[HSE06] InGaZnO₄ [No. 10], silver-for-gallium substitution, Ga and Zn ordered in rows, charge -1, spin 1/2, about Cs symmetry, nucleus: Ga with 5 O at 1.90 to 1.97 Å, 3.08 Å from the atom with the most spin (remark: the isotropic part lacks core polarization): smallest-magnitude principal value of the ⁶⁹Ga hyperfine tensor = -29.8 MHz, gallium-69 hyperfine parameter along the principal axis of second-strongest coupling = -31.0 MHz, gallium-69 hyperfine parameter along the principal axis of strongest coupling = -31.2 MHz
[HSE06 on r2SCAN geometries] amorphous In-Ga-Zn-O (In:Ga:Zn = 3:1:2), O atom (bonded to 2 In and 1 Ga; 3.57 Å from the defect) at interstitial H (charge -1; as a hydroxyl; nearest metals Ga at 2.5 Å, In at 2.8 Å, Zn at 2.8 Å, Zn at 3.2 Å and Ga at 3.3 Å) (remark: such values missed their lab check; a learned potential made the glass; it may ionize in a larger cell; metals trap two of the electrons, and in HSE06 such forms are almost never as stable as charge +1): ¹⁷O QCC (C_Q) = 4.23 MHz
[BEEF-vdW on rev-vdW-DF2 geometries] hydroxylated α-Al2O3(0001), with 15.3 bridging OH per nm², ordered monolayer of the aminosilane C15H35NSi (O-H* + R-SiMe2(NMe2) → O-SiMe2R* + HNMe2, R = undecyl), 2.56 molecules per nm², 2 per cell (remark: this kind of calculation missed its lab check; such changes were mostly too negative): coating-induced work function change Δφ from the vacuum level shift under flat-band conditions = 0.30 eV
[ωB97M-V//ωB97X-D3(BJ)] gaseous ZrS, name: zirconium monosulfide (remark: a ground state's spin is unsure; spin-contaminated; not a one-electron transition, so may not be a spectrum's first strong band): positive-ion energy change on relaxing from the neutral's geometry = -0.01 eV
[PBEsol] perovskite CaTiO3 with 2 Sn for Ti in 8 formula units, one quasi-random cell, stress-free, space group P21, pseudocubic axes a ≤ b ≤ c, single domain at 0 K and fixed strain (remark: the same calculation in r2SCAN+rVV10 missed its lab check; a very soft mode makes the permittivity uncertain along one axis; functionals disagree over twofold along one direction; r2SCAN+rVV10 overestimates undoped CaTiO3's permittivity): average total (electronic + ionic) dielectric constant = 476, static k-value in the a direction = 104, static permittivity in the b direction = 1210, static permittivity parallel to the c axis = 110
[ωB97M-V without VV10//ωB97X-D3(BJ)] gaseous CrO3, name: chromium trioxide: electric dipole moment = 2.35 D
[r2SCAN+rVV10] bare W(110), reaction [C5H7O2]* + Hf(MeCp)2Me(OMe) → Me* + [C5H7O2]Hf(MeCp)2(OMe)* (Hf(MeCp)2Me(OMe) = methoxo(methyl)bis(methylcyclopentadienyl)hafnium) at a full inhibitor layer of acetylacetone (enol) (bound by Hacac → C5H7O2* + ½ H2; 2.7 per nm²), 1.48 nm² cell (remark: not checked against measurements): reaction energy before product desorption, relative to the separated reactants = 0.20 eV
[r2SCAN+rVV10] a-Si₂N₂O, reaction Si-N + H2 → Si-H + H-N of one molecule with one Si-N bond, mean over 3 typical bonds (remark: barely checked against measurements; a learned potential made the glass; probably about 0.2 eV too low, to judge by coupled cluster on molecules; at some sites the attacked bond doesn't fully break): barrier height ΔE‡ relative to the infinitely separated molecule and glass = 2.82 eV, barrier height from the molecule's lowest-energy configuration adjacent to the bond = 2.27 eV
[PBEsol] Fe at the Cu(111)/β-Si₃N₄(0001) coincidence interface, one solute atom per 0.50 nm², matched at 9:1 surface cells, rotated by 0°, Si3N4 strained by -0.3% and -0.3% (remark: the same calculation in r2SCAN missed its lab check; an idealized interface, with no sites tried inside the Si3N4; the conductor would break within itself first; the fracture surfaces are metastable): Rice-Wang change in cleavage work per impurity atom (negative when embrittling), impurity left on the Cu side of the cleaved interface = 0.46 eV
[r2SCAN-D4//ωB97X-D3(BJ)] gas-phase dissociation AlMe2(NCO) → AlMe2 + NCO (remark: not checked against measurements): 0 K bond dissociation energy = 5.28 eV
[ωB97M-V/SMD//B3LYP-D4] aqueous cleavage of the Si-N bond of Si(NH2)2F-NHSiH3 (a cluster model of silicon nitride) by water (helped by NH4⁺), 3 further explicit waters, etchant at 1 mol/L, associative path (remark: this method missed its lab check): electronic energy of the sixth intermediate relative to the separated reactants (adduct) = -128.7 kJ/mol, electronic energy of the seventh transition state relative to the separated reactants (Si-N breaks) = -93.1 kJ/mol, electronic energy of the post-reaction complex with respect to the separated reactants = -147.8 kJ/mol
[rev-vdW-DF2//r2SCAN+rVV10] amorphous TiO₂ with 4.1 OH per 100 Å² of surface, reaction Mo(NtBu)2(NMe2)2 → Mo(NtBu)2(NMe2)* + NMe2* (Mo(NtBu)2(NMe2)2 = bis(tert-butylimido)bis(dimethylamido)molybdenum), 1.46 nm² cell (remark: r2SCAN+rVV10 missed its lab check on barriers; a higher saddle may lie on the way; a lower path may exist; one patch of a glass that a learned potential made; the saddle covers only part of the step; the saddle may be that of another motion): surface reaction barrier starting from the adsorbed state = 0.35 eV, transition-state energy relative to the separated reactants = -1.06 eV
[LAK + Landauer transport] N-decorated (10-12)[1-210] symmetric tilt grain boundary in hcp Ru, interstitial, 1.46 solute atoms per nm² (remark: the same calculation in r2SCAN missed its lab check on pure metals' clean boundaries; may not be converged): added area-specific resistance vs. the undoped boundary = -0.040 fΩ m², RA product = 0.510 fΩ m², average probability of electron reflection = 47.2 %, Landauer conductance per unit area = 0.9239 ×10¹⁵ S/m²
[r2SCAN+rVV10] F2 adsorbed on hydroxylated monoclinic ZrO2(-111), with 4.5 bridging OH per nm², coverage 0.75 per nm², reacted: split into 2 × F (on Zr), 1 F-F bond opened: closest bonding distance of adsorbate F to surface Zr = 1.99 Å, smallest H-acceptor separation among surface-donated O-H···F hydrogen bonds = 1.56 Å
[HSE06 on r2SCAN geometries] amorphous In-Ga oxide (In:Ga = 1:5), Ga atom (bonded to 4 O at 1.80 to 1.88 Å) (the higher in coupling of 2 such), defect-free, quenched sample 1 (remark: such values missed their lab check; a learned potential made the glass): ⁷¹Ga quadrupole coupling constant (C_Q) = -16.7 MHz
[HSE06-D3(BJ)//r2SCAN+rVV10] alpha-cristobalite SiO₂ (101) surface, single silanol coverage 4.9 /nm², reaction O-Ru(EtCp)* + N2H4 → O-Ru(NHNH2)* + EtCpH (co-reactant's ligand exchange; following O-H* + Ru(EtCp)(dmpd) → O-Ru(EtCp)* + Hdmpd; the grafted Ru is bonded to one O and one OH of the surface; dmpd = 2,4-dimethylpentadienyl), 1.63 nm² cell (remark: not checked against measurements; the reference surface relaxed to a lower form): adsorption energy before reaction (negative if bound) = -1.44 eV, overall reaction energy, from separated reactants to separated products = 2.31 eV, best-site reaction energy including product desorption, from separated reactants to separated products (best of the sites found) = 1.93 eV, reaction energy to the adsorbed product state, referenced to the separated reactants, before desorption = -0.06 eV, desorption energy of the gas-phase product = 2.37 eV